DFT results

## β-trisilicon tetranitride, C substitutional on N ($\mathrm{C_{N}}$), defect charge 0, S = 1/2, N position (3 × Si, d$_{avg}$ = 1.73 Å), ~C3h point symmetry
HSE06 results
net spin on all the C atoms: 0.73 electrons
net spin on all the N atoms: 0.21 electrons
net spin on all the Si atoms: 0.06 electrons

## InGaZnO$_{4}$ (amorphous, low density, 5.53 g/cm³), mean spectrum of 8 random O atoms, pristine structure from quench run 4, 1 eV line broadening, absolute energy scale set by the measured peak of ZnO
LAK with a full core hole on r²SCAN geometries results
remark: not checked against measurements; a learned potential made the glass
peak cross-section of the O K-edge absorption (1st of 2 peaks): 0.88 Mb
peak cross-section of the O K-edge absorption (2nd of 2 peaks): 0.79 Mb

## fluorite calcium difluoride, La substitutional on Ca ($\mathrm{La_{Ca}}$), lowest formation energy configuration for each q
HSE06 results
remark: the supercell may bias an open shell's anisotropy; not checked against measurements
lowest principal value of the elastic dipole (positive if it expands the crystal) (charge 0): 4.9 eV
middle principal value of the elastic dipole (positive if it expands the crystal) (charge 0): 7.6 eV
highest principal value of the elastic dipole (positive if it expands the crystal) (charge 0): 7.6 eV

## amorphous In-Zn oxide (In:Zn = 1:3), O atom (bonded to 1 In and 3 Zn; 3.85 Å from the defect) at interstitial H (charge -1; as a hydroxyl; nearest metals Zn at 2.2 Å, Zn at 2.3 Å, In at 2.5 Å, In at 2.6 Å and In at 2.6 Å)
r2SCAN results
remark: not checked against measurements; a learned potential made the glass; it may ionize in a larger cell; metals trap two of the electrons, and in HSE06 such forms are almost never as stable as charge +1; includes a lasting rearrangement of the glass; without the cell's charged background, about 0.2 eV higher per unit of positive charge; with the core hole its sign may differ
initial-state O 1s binding-energy shift (relative to its element's mean in the defect-free film): -0.04 eV
initial-state O 1s binding-energy shift (relative to the same atom without the defect): -0.02 eV

## amorphous indium-titanium oxide with a cation ratio of In:Ti = 5:1
DD-PBE0 results
remark: a learned potential made the glass; not checked against measurements; larger cells give narrower gaps
calculated gap with tail states: 3.28 eV

## cubic SrTiO3 (Pm-3m), interstitial Ta, with the pure elements as reservoirs
r²SCAN with HSE06 band edges results
remark: a lower state may be missing; an unsure finite-size correction; not checked against measurements
formation energy with Fermi level in mid gap: -1.52 eV
most stable charge with Fermi level in mid gap: 5 e

## the gas-phase ligand exchange SiH2I2 + AlH3 → SiH3I + AlH2I
PBE0-D3(BJ)//ωB97X-D3(BJ) results
remark: not checked against measurements
activation enthalpy at 298 K (from separated reactants, singlet path): -15.9 kJ/mol

## interstitial carbon in a monoclinic HfO$_{2}$(001) stack between Ti$_{3}$AlC(001) electrodes, electrode outer plane, interface 1, 7.5×10¹³/cm²
LAK results
remark: one site in one model
Bader charge of the C atom: -2.69 e

## SiOCH, modeled as methylated amorphous SiO$_{2}$ with 2.8 Si-CH$_{3}$ and 1.4 OH per nm², reaction Ru(cymene)(chd) → Ru(cymene)* + chd (Ru(cymene)(chd) = (1,3-cyclohexadiene)(p-cymene)ruthenium), surface cell area 1.45 nm²
HSE06-D3(BJ)//r²SCAN+rVV10 results
remark: r2SCAN+rVV10 missed its lab check on barriers; a higher saddle may lie on the way; a lower path may exist; one patch of a glass that a learned potential made; the slab may have a lower form
activation barrier (from the adsorbed state): 3.76 eV
transition-state energy (relative to the separated reactants): 2.74 eV

## amorphous GaZnO_x (Ga/Zn = 1/5), O atom (bonded to 1 Ga and 3 Zn; 3.42 Å from the defect) at an O vacancy holding one H (charge +1; as H on metal; the missing O was bonded to 2 Ga and 1 Zn; nearest metals Ga at 1.7 Å, Zn at 1.8 Å, Ga at 3.0 Å, Zn at 3.5 Å and Zn at 3.5 Å)
r2SCAN results
remark: not checked against measurements; a learned potential made the glass; includes a lasting rearrangement of the glass; without the cell's charged background, about 0.2 eV higher per unit of positive charge; with the core hole its sign may differ
initial-state O 1s binding-energy shift (relative to its element's mean in the defect-free film): 0.35 eV
initial-state O 1s binding-energy shift (relative to the same atom without the defect): 0.11 eV

## freestanding (100)-oriented nonpolar Pbcn ZrO$_{2}$ thin film with a thickness of 2 cation layers, hkl relative to a 5.0 Å × 5.6 Å × 5.2 Å cell, unpassivated
r²SCAN+rVV10 results
remark: not checked against measurements; the Pbcn crystal isn't quite a minimum; the film left that phase as it relaxed, and what it became depends on the search
excess stress per face along the cell's 5.18 Å edge (positive if tensile): 0.78 N/m
excess stress per face perpendicular to the cell's 5.18 Å edge (positive if tensile): 2.31 N/m
magnitude of the shear excess stress per face along the cell's 5.18 Å edge: 4.71 N/m

## monoclinic hafnium(IV) oxide (P2$_{1}$/c, No. 14), S substitutional on O ($\mathrm{S_{O}}$), lowest formation energy configuration for each q
r2SCAN results
remark: the supercell may bias an open shell's anisotropy; not checked against measurements
lowest principal value of the elastic dipole (positive if it expands the crystal) (charge -1, Fermi level at the valence band top): 1.0 eV
middle principal value of the elastic dipole (positive if it expands the crystal) (charge -1, Fermi level at the valence band top): 10.2 eV
highest principal value of the elastic dipole (positive if it expands the crystal) (charge -1, Fermi level at the valence band top): 23.0 eV